DFT results

formula	symmetry	case	method	remark	result
ZrIrSn	P-62m	r2SCAN structure	PBEsol + Boltzmann transport with a constant mean free path	the same calculation in r2SCAN missed its lab check; so anisotropic that a polycrystal's value can lie far from the mean; numerically unsure, as it hardly conducts in one direction	ordinary Hall effect (OHE) coefficient in a weak a-axis magnetic field at 295 K (negative for electrons) 14.4 ×10⁻¹⁰ m³/C; initial slope dρ_H/dB of the ordinary Hall resistivity at 295 K for B ∥ c (negative if electron-like) 111 ×10⁻¹⁰ m³/C; orientationally averaged weak-field ordinary Hall coefficient at 295 K 46.7 ×10⁻¹⁰ m³/C
the aqueous conversion of [Ba(C2O4)(H2O)8] (tricapped trigonal prismatic, singlet, ligand bound by 1 carboxyl O) to [Ba(C2O4)(H2O)6] (dodecahedral, singlet, ligand bound by 2 carboxyl O)	-	balanced by liquid water; ligand, in any protonation state: oxalate	LC-ωPBE-D3(BJ)/SMD//B3LYP-D4 with no outer waters	not checked against measurements	Gibbs energy change under standard-state conditions at 25 °C -12.8 kJ mol⁻¹
CHNH* → HCN* + H* on Al/Rh-terminated RhAl(110)	-	-	rev-vdW-DF2	this method missed its lab check; further bonds break past the saddle	barrier height from the adsorbed reactant to the transition state 1.53 eV
S at the coincidence interface of Cu(111) with Ti-terminated TiN(111)	-	one solute atom per 0.66 nm², matched at 4:3 surface cells, rotated by 30°, TiN strained by -2.4% and -2.4%	DFT (r2SCAN)	this method missed its lab check; an idealized interface, with no sites tried inside the TiN; the conductor would break within itself first	Rice-Wang ΔW$_{sep}$ per solute, solute retained on the cleaved Cu surface (< 0 embrittling) -1.05 eV; change in the Griffith work of interfacial separation due to the solute (solute on the Cu fracture surface) -0.25 J/m²